r²SCAN+rVV10//rev-vdW-DF2 run on the reaction HCOOH* → HCO* + OH* on Ru(0001) precovered with 9.8 O per nm², 1.02 nm² cell (remark: the same calculation in rev-vdW-DF2 missed its lab check on clean surfaces' barriers; the barrier may be too high, as the path starts above the reactants' lowest state; the layer rearranges into a higher form than its reference, and a lower one may exist) finished: barrier height from the adsorbed reactant to the transition state = 0.90 eV, reverse E_a relative to isolated adsorbed products = 0.46 eV, change in apparent activation energy relative to the clean surface, both measured from the gas phase = 0.49 eV
r²SCAN+rVV10//rev-vdW-DF2 run on the reaction MoO(CH2CHCH2)* → MoO* + CH2CHCH2* on Mo(111) (remark: the same calculation in rev-vdW-DF2 missed its lab check; DFT didn't follow the whole path) finished: barrier height from the adsorbed reactant to the transition state = 0.69 eV
r²SCAN+rVV10//rev-vdW-DF2 run on the reaction CH3CH2OH* → CH3CHOH* + H* on Ir(111) precovered with 7.8 CO per nm², 1.03 nm² cell (remark: the same calculation in rev-vdW-DF2 missed its lab check on clean surfaces' barriers; the layer rearranges into a higher form than its reference, and a lower one may exist) finished: barrier height from the adsorbed reactant to the transition state = 1.03 eV, reverse E_a relative to isolated adsorbed products = 1.01 eV, transition-state level on the energy profile, with the gas-phase reactant as zero = 0.22 eV, change in apparent activation energy relative to the clean surface, both measured from the gas phase = 0.52 eV
optB88-vdW//rev-vdW-DF2 run on conversion of adsorbed CH3CH2OH to adsorbed CH3CHOH plus adsorbed hydrogen on Rh(111) covered beforehand by 1.3 hfac per nm², 1.57 nm² cell, hfac: hexafluoroacetylacetonate (remark: the same calculation in rev-vdW-DF2 missed its lab check on clean surfaces' barriers) finished: barrier height from the adsorbed reactant to the transition state = 0.93 eV, reverse E_a relative to isolated adsorbed products = 0.79 eV
RPBE//rev-vdW-DF2 run on the reaction Al(N(CH3)2)3* → Al(N(CH3)2)2* + N(CH3)2* on Al/Ni-terminated NiAl(110) precovered with 3.0 (EtCp) per nm², 1.64 nm² cell (remark: it may split as it lands; the layer rearranges into a higher form than its reference, and a lower one may exist; the reactant is unbound in this method, so this means little) finished: barrier height from the adsorbed reactant to the transition state = 3.63 eV